Formula, Case, Method, Remark, Result
hydroxylated hexagonal La₂O₃(0001) (10.0 OH/nm²), "MoCl5 adsorbed on a full inhibitor layer of butanethiol (bound by BuSH + OH* → C4H9S* + H2O; 5.8 per nm²), less one molecule per cell,, 1.20 nm² cell, gas at 10 Pa", transition-state theory on rev-vdW-DF2//r²SCAN+rVV10, "not checked against measurements; the slab has a lower form; the surface has many forms, and lower ones may exist; with estimated vibrations", "log10 of the equilibrium fractional coverage by the intact molecule at 400 °C, ignoring reactions -7.9"
"W (110), bare", "bis(tert-butylimido)bis(dimethylamido)molybdenum adsorbed on a full inhibitor layer of aniline (bound by aniline → C6H6N* + ½ H2; 2.7 per nm²), 1.48 nm² cell, gas at 10 Pa", transition-state theory on rev-vdW-DF2//r²SCAN+rVV10, not checked against measurements; with estimated vibrations, "log10 of the equilibrium fractional coverage by the intact molecule at 250 °C, ignoring reactions -7.9"
silicon (100)-(2×1) surface in which every dimer carries one NH₂ group and one hydrogen atom (NH₂ always on the same side of the row), "MoCl5 adsorbed on a full inhibitor layer of butanethiol (bound by BuSH + NH2* → C4H9S* + NH3; 3.4 per nm²), 1.18 nm² cell, gas at 10 Pa", transition-state theory on optB88-vdW//r²SCAN+rVV10, not checked against measurements; with estimated vibrations, "log10 of the equilibrium fractional coverage by the intact molecule at 400 °C, ignoring reactions -7.1"
"Mo(110), with half a layer of O in threefold hollows (2×1)", "bis(ethylcyclopentadienyl)ruthenium adsorbed on a full inhibitor layer of (dimethylamino)trimethylsilane (bound by SiMe3(NMe2) → SiC3H9* + C2H6N*; 1.1 per nm²), less one molecule per cell,, 1.82 nm² cell, gas at 10 Pa", transition-state theory on optB88-vdW//r²SCAN+rVV10, not checked against measurements; with estimated vibrations, "log10 of the equilibrium fractional coverage by the intact molecule at 250 °C, ignoring reactions -2.8"
amorphous HfO₂ with 6.7×10¹⁴ OH/cm², "tris(cyclopentadienyl)lanthanum adsorbed on a full inhibitor layer of aniline (bound by aniline + OH* → C6H6N* + H2O; 4.2 per nm²), 1.19 nm² cell, gas at 10 Pa", transition-state theory on optB88-vdW//r²SCAN+rVV10, not checked against measurements; one patch of a glass that a learned potential made; with estimated vibrations, "log10 of the equilibrium fractional coverage by the intact molecule at 250 °C, ignoring reactions -3.7"
"Si0.5Ge0.5(100), with OH on each dimer's Si and H on its Ge, on alternate sides of the row", "tricarbonyl(trimethylenemethane)ruthenium adsorbed on a full inhibitor layer of (dimethylamino)trimethylsilane (bound by SiMe3(NMe2) + H* → SiC3H9* + C2H7N; 3.3 per nm²), 1.22 nm² cell, gas at 10 Pa", transition-state theory on r²SCAN+rVV10, not checked against measurements; one random arrangement of the alloy; with estimated vibrations, "log10 of the equilibrium fractional coverage by the intact molecule at 250 °C, ignoring reactions -9.8"
"bare cubic TaN(100), distorted", "HfCl4 adsorbed on a full inhibitor layer of (dimethylamino)trimethylsilane (bound by SiMe3(NMe2) → SiC5H14N* + ½ H2; 1.9 per nm²), less one molecule per cell,, 1.54 nm² cell, gas at 10 Pa", transition-state theory on r²SCAN+rVV10, not checked against measurements; its electronic state is in doubt; the ideal slab's distortion is peculiar to this cell; with estimated vibrations, "log10 of the equilibrium fractional coverage by the intact molecule at 250 °C, ignoring reactions 0.0"
"TiN (100), bare", "dicarbonyl(cyclopentadienyl)(ethyl)ruthenium adsorbed on a full inhibitor layer of butanethiol (bound by BuSH → C4H9S* + ½ H2; 5.6 per nm²), 1.78 nm² cell, gas at 10 Pa", transition-state theory on rev-vdW-DF2//r²SCAN+rVV10, not checked against measurements; its electronic state is in doubt; the reference layer relaxed to a lower form; with estimated vibrations, "log10 of the equilibrium fractional coverage by the intact molecule at 250 °C, ignoring reactions -11.8"
bare amorphous Al₂O₃ surface, "tricarbonyl(trimethylenemethane)ruthenium adsorbed on a full inhibitor layer of aniline (bound by aniline → C6H6N* + H*; 2.7 per nm²), less one molecule per cell,, 1.11 nm² cell, gas at 10 Pa", transition-state theory on ωB97M-V//r²SCAN+rVV10, not checked against measurements; one patch of a glass that a learned potential made; with estimated vibrations, "log10 of the equilibrium fractional coverage by the intact molecule at 250 °C, ignoring reactions -4.7"
amorphous SiO₂ with 4.1×10¹⁴ OH/cm², "Mo(CO)6 adsorbed on a full inhibitor layer of octylphosphonic acid (bound by OctPO3H2 + OH* → PC8H18O3* + H2O; 4.1 per nm²), 1.45 nm² cell, gas at 10 Pa", transition-state theory on r²SCAN+rVV10, not checked against measurements; one patch of a glass that a learned potential made; the slab has a lower form; with estimated vibrations, "log10 of the equilibrium fractional coverage by the intact molecule at 250 °C, ignoring reactions -8.5"
"Cu (111), bare", "tricarbonyl(trimethylenemethane)ruthenium adsorbed on a full inhibitor layer of diethyl sulfide (bound by Et2S → C4H9S* + ½ H2; 2.7 per nm²), less one molecule per cell,, 1.48 nm² cell, gas at 10 Pa", transition-state theory on rev-vdW-DF2//r²SCAN+rVV10, "not checked against measurements; the inhibitors move aside, over an unknown barrier; with estimated vibrations", "log10 of the equilibrium fractional coverage by the intact molecule at 250 °C, ignoring reactions -11.7"
amorphous MoO3 with 4.1 OH per nm² (a model of molybdenum's native oxide), "H2 adsorbed on a full inhibitor layer of aniline (bound by aniline + OH* → C6H6N* + H2O; 2.7 per nm²), 1.46 nm² cell, gas at 10 Pa", transition-state theory on rev-vdW-DF2//r²SCAN+rVV10, r2SCAN+rVV10 missed its lab check on layers' densities and losses; one patch of a glass that a learned potential made, "log10 of the equilibrium fractional coverage by the intact molecule at 250 °C, ignoring reactions -7.1"
(0001) facet of wurtzite-type ZnO bearing 5.6 bridging hydroxyl (OH) groups per square nanometer, "tetrakis(dimethylamido)hafnium adsorbed on a full inhibitor layer of aniline (bound by aniline + OH* → C6H6N* + H2O; 4.9 per nm²), 1.44 nm² cell, gas at 10 Pa", transition-state theory on HSE06-D3(BJ)//r²SCAN+rVV10, not checked against measurements; the polar slab has an unscreened field; with estimated vibrations, "log10 of the equilibrium fractional coverage by the intact molecule at 250 °C, ignoring reactions -9.3"
"Ru (0001), bare", "tricarbonyl(trimethylenemethane)ruthenium adsorbed on a full inhibitor layer of phenol (bound by phenol → C6H5O* + ½ H2; 2.5 per nm²), less one molecule per cell,, 1.57 nm² cell, gas at 10 Pa", transition-state theory on rev-vdW-DF2//r²SCAN+rVV10, not checked against measurements; with estimated vibrations, "log10 of the equilibrium fractional coverage by the intact molecule at 250 °C, ignoring reactions 0.0"
"β-Si3N4(0001) with 6.0 OH and 6.0 NH per nm², carrying the product of Mo(cht)(CO)3 → Mo(cht)(CO)2* + CO", "H2 adsorbed, 1.50 nm² cell, gas at 10 Pa", transition-state theory on r²SCAN+rVV10, not checked against measurements; the precursor's own reaction is doubtful; the slab has a lower form, "log10 of the equilibrium fractional coverage by the intact molecule at 250 °C, ignoring reactions -7.7"
"amorphous WO₃ surface bearing 4.1 OH groups per square nanometer, a model of the native oxide on W metal", "HfCl4 adsorbed on a full inhibitor layer of butylphosphonic acid (bound by BuPO3H2 + OH* → PC4H10O3* + H2O; 1.4 per nm²), 1.46 nm² cell, gas at 10 Pa", transition-state theory on rev-vdW-DF2//r²SCAN+rVV10, "not checked against measurements; one patch of a glass that a learned potential made; the adsorbed precursor has a lower state, perhaps behind a barrier; with estimated vibrations", "log10 of the equilibrium fractional coverage by the intact molecule at 250 °C, ignoring reactions -4.6"
"clean NiSi(010) (Pnma setting, b the shortest axis)", "tetrakis(dimethylamido)hafnium adsorbed on a full inhibitor layer of aniline (bound by aniline → C6H6N* + H*; 2.7 per nm²), 1.13 nm² cell, gas at 10 Pa", transition-state theory on rev-vdW-DF2//r²SCAN+rVV10, not checked against measurements; the slab has a lower form; with estimated vibrations, "log10 of the equilibrium fractional coverage by the intact molecule at 250 °C, ignoring reactions -7.1"
"hydroxylated (-111) surface of monoclinic ZrO₂, with 4.5 bridging OH groups per nm²", "MoCl5 adsorbed on a full inhibitor layer of ethanol (bound by EtOH + OH* → C2H5O* + H2O; 4.5 per nm²), less one molecule per cell,, 1.33 nm² cell, gas at 10 Pa", transition-state theory on rev-vdW-DF2//r²SCAN+rVV10, not checked against measurements; with estimated vibrations, "log10 of the equilibrium fractional coverage by the intact molecule at 400 °C, ignoring reactions -3.5"
"Pt (111), bare", "MoCl5 adsorbed on a full inhibitor layer of pyridine (bound by pyridine → C5H4N* + ½ H2; 4.2 per nm²), less one molecule per cell,, 1.67 nm² cell, gas at 10 Pa", transition-state theory on optB88-vdW//r²SCAN+rVV10, "not checked against measurements; the inhibitors move aside, over an unknown barrier; with estimated vibrations", "log10 of the equilibrium fractional coverage by the intact molecule at 400 °C, ignoring reactions -1.5"
"Co (0001), bare", "H2O adsorbed on a full inhibitor layer of acetylacetone (enol) (bound by Hacac → C5H7O2* + ½ H2; 2.7 per nm²), 1.47 nm² cell, gas at 10 Pa", transition-state theory on r²SCAN+rVV10, this method missed its lab check on layers' densities and losses, "log10 of the equilibrium fractional coverage by the intact molecule at 250 °C, ignoring reactions -6.8"
w-CoO(0001) with a bridging OH density of 5.7 × 10¹⁴ cm⁻² (Co native oxide model), "MoCl5 adsorbed on a full inhibitor layer of butylphosphonic acid (bound by BuPO3H2 → PC4H10O3* + H*; 2.8 per nm²), less one molecule per cell,, 1.40 nm² cell, gas at 10 Pa", transition-state theory on r²SCAN+rVV10, not checked against measurements; its electronic state is in doubt; with estimated vibrations, "log10 of the equilibrium fractional coverage by the intact molecule at 400 °C, ignoring reactions 0.0"